DFT results

formula	space group	case	functional	result	measured
V₂S₃ (vanadium(III) sulfide)	R3̄c, #167	-	r2SCAN-L	average DOS within approximately ±0.2 eV of the Fermi level 0.711 states/eV per atom	-
Mg₂YAsO₆	R3, #146	R3-type order, 46% pairs of dissimilar atoms	mBEEF	energy measured from that of the R3 ordering with an unlike-pair fraction of 100% -12.33 meV atom⁻¹	-
rock-salt cadmium telluride	-	+1.5% (110) biaxial strain, out-of-plane dimension fixed	DFT-HSE06	average DOS within approximately ±0.2 eV of the Fermi level 0.333 states/eV per atom; average vF 5.033 10⁵ m/s; strain energy Es 3.539 meV atom⁻¹; half-trace of the in-plane stress tensor (compression negative) 1.671 GPa	-
Sr₂PtLi	R3m, #160	-	DFT-HSE06	volume per atom 33.1 A^3/atom	-
ZnGeSe₃	R3̄, #148	-	MACE-MPA-0 (machine-learned potential)	E_f -0.26 eV/atom	-
chalcopyrite cadmium germanium arsenide	-	under biaxial strain of +1.5% in the (110) plane	LC-ωPBE	computed band-gap energy 4.52 eV	unstrained CdGeAs2 (I-42d): band gap 0.53 eV (0 K)
Sr2UZnO6	Fm-3m	-	DFT-PBEsol	VRH shear modulus G 47.42 GPa; E_Hill 126.7 GPa; elastic stiffness c11 198.7 GPa; elastic stiffness c12 93.36 GPa; elastic stiffness c44 44.21 GPa	-
RuPd₃Ge₄	Pm, #6	under biaxial strain of +1% in the (001) plane	WC	average DOS within approximately ±0.2 eV of the Fermi level 0.384 states/eV per atom	-
Nb₅Ir₄Pd	P4/mmm, #123	+2% uniaxial deformation along [001]	optB88-vdW	average DOS within approximately ±0.2 eV of the Fermi level 0.860 states/eV per atom	-
Hf3NbCN3	Amm2	-0.5% biaxial strain in the (001) plane	DFT-r2SCAN	distance from carbon to the furthest atom in its first coordination sphere 2.245 Å; ε⊥ (normal to the (001) plane) 0.207 %	-
Ca3MnBi2O9	P-3m1	-	DFT-PBEsol	volume per atom 13.7 A^3/atom	-
HgMg₂S₃	P3m1, #156	-	DFT-r2SCAN	hole effective mass (harmonic mean over directions) 0.456 m_e	-